Calculated properties

| formula | space group | case | functional | remark | result |
|---|---|---|---|---|---|
| gas-phase ion-pair formation e⁻ + Hf(MeCp)2Me(OMe) → Hf(MeCp)2(OMe)⁺ + CH3⁻ + e⁻ | - | - | r²SCAN-D4//ωB97X-D3(BJ) | not checked against measurements | thermochemical threshold E_th(0 K) 8.06 eV |
| the gas-phase dissociative electron attachment e⁻ + MoCp(OH)2 → Mo(OH)2 + Cp⁻ | - | - | B2GP-PLYP-D3(BJ)//ωB97X-D3(BJ) | not checked against measurements; a ground state's spin is unsure | thermochemical threshold E_th(0 K) 1.82 eV |
| boron nitride | P6₃/mmc | layered hexagonal structure, in tension along [0001], other stresses relaxed | rev-vdW-DF2 | the same calculation in r2SCAN+rVV10 missed its lab check | theoretical tensile strength, taken at the first true-stress peak 2.07 GPa |
| β-Si₃N₄(0001) with mixed NH₂ (6.0 per nm²) and NH (6.0 per nm²) termination | - | reaction N-H* + SiH(NMe2)3 → N-SiH(NMe2)2* + HNMe2 (first ligand exchange), slab model with a 1.50 nm² lateral cell | r²SCAN+rVV10 | - | length of the newly formed Si-N bond in the product 1.71 Å |
| F at the Σ5 (310)/[001] symmetric tilt GB in body-centred cubic W | - | one segregated atom for every 0.79 nm² of boundary | DFT (r2SCAN) | only its sign was checked against measurements | solute-induced change in the work of separation per solute atom in the Rice-Wang model, solute staying where cleavage leaves it (negative = embrittling) -4.06 eV; Δ(2γ_int), solute left at its as-cleaved site -0.82 J m-2 |
| reaction Al(CH3)* → Al* + CH3* on Al/Sc-terminated Al3Sc(111) precovered with 9.5 C per nm² | - | slab area 1.16 × 10⁻¹⁴ cm² per cell | rev-vdW-DF2 | this method missed its lab check on clean surfaces' barriers; the surface itself rearranges; the layer rearranges into a higher form than its reference, and a lower one may exist; the layer has a lower arrangement that the search missed; the barrier may be far too high, as the path may not begin at the reactant's lowest pose; may include a further rebuilding of the surface; the top lies below the separated reactants or products | transition-state energy relative to the adsorbed reactant 0.81 eV |
| amorphous In-Ga-Zn oxide (In:Ga:Zn = 1:3:2) | - | O atom (bonded to 2 In and 1 Ga; 3.45 Å from the defect) at interstitial H (charge +1; as a hydroxyl; nearest metals Ga at 2.4 Å, In at 2.7 Å, In at 2.7 Å, Ga at 3.0 Å and Zn at 3.3 Å) | DFT (r2SCAN) | not checked against measurements; a learned potential made the glass; without the cell's charged background, about 0.2 eV higher per unit of positive charge; with the core hole its sign may differ | initial-state O 1s core-level binding energy shift relative to the O average in the defect-free film -0.18 eV; initial-state O 1s core-level binding energy shift relative to the same atom in the defect-free structure 0.39 eV |
| the gas-phase ligand exchange SiF4 + Al(CH3)3 → SiF3CH3 + Al(CH3)2F | - | - | PW6B95-D3(BJ)//ωB97X-D3(BJ) | not checked against measurements | H(products) − H(reactants) at 298 K -73.6 kJ mol⁻¹ |
| an isolated pair of neutral N and Ti atoms | - | lowest electronic state found, relative to the separate atoms | scalar-relativistic CCSD(T) | not checked against measurements | interatomic potential at 0.1 Å 11204.0 eV; interatomic potential at 0.125 Å 7851.8 eV; interatomic potential at 0.15 Å 5771.4 eV; interatomic potential at 0.2 Å 3369.9 eV; interatomic potential at 0.25 Å 2102.2 eV; interatomic potential at 0.3 Å 1387.7 eV |
| gas-phase dissociation GeH2MeCl → GeH2Cl + CH3 | - | - | ωB97M-V//ωB97X-D3(BJ) | not checked against measurements | BDE(0 K) 3.37 eV |
| splitting of an adsorbed Si₂H₆ molecule into 2 SiH₃ adspecies on Cu(111) | - | - | r²SCAN+rVV10//rev-vdW-DF2 | not checked against measurements; an adsorbate has partly split | reaction energy for separately adsorbed reactants and products -0.20 eV |
| Al-site Sn at the symmetric tilt grain boundary with (101) boundary plane and [010] tilt axis in θ-CuAl₂ | - | one segregated atom for every 0.92 nm² of boundary | DFT (r2SCAN) | not checked against measurements; a lower structure of the clean boundary exists | E_seg,min (from a substitutional site in bulk CuAl₂, negative if bound) -0.38 eV |